Calculated properties

Calculations on the ordered Mg1.5Zn1.5La (11-20) surface (R3m) (film thickness 12.5 Å) with SG4 yield a work function of 3.4 eV.